Simulation summary

PBEsol+DMFT run on cubic LiCo2Si (Fm-3m, cubic) finished: largest lasting moment of a d shell in the paramagnet = 0.104 μB, largest instantaneous moment of a d shell = 1.332 μB, mass enhancement of the quasiparticles = 1.375